Calculated properties

Calculations on the overall reaction Mo(PF₃)₆(g) + 6 (CH₃)₂NNH₂(g) → Mo(s) + 12 HCN(g) + 6 PH₃(g) + 18 HF(g) with rev-vdW-DF2 (remark: this method missed its lab check, putting depositions too far uphill) yield a reaction free energy at 300 °C with each gas at 1 bar of 0.37 eV.